DFT results

Task: estimate the r2SCAN+rVV10 result for the reaction In(CH3)3(g) → In(CH3)2* + CH3* (dissociative adsorption; In(CH3)2 goes to the P atom and CH3 to the In atom) at two top atoms that face each other across a trough (bare In and bare P) on clean InP(110) (1.47 nm² cell) (remark: the saddle covers only a later part of the step; the saddle may be that of another motion; charges from the smooth valence density).
Answer: total atomic charge from Bader analysis of the atoms that came from the gas, at the TS 0.07 e

Task: estimate the r2SCAN+rVV10 result for the reaction SiH2Cl2(g) → SiH2Cl* + Cl* (dissociative adsorption; SiH2Cl goes to the N atom and Cl to the Al atom) at two bonded surface atoms (bare Al and bare N) on clean (10-10)-oriented AlN surface (1.23 nm² cell) (remark: the path is probably at a poor site; charges from the smooth valence density).
Answer: total atomic charge from Bader analysis of the atoms that came from the gas, products adsorbed -0.13 e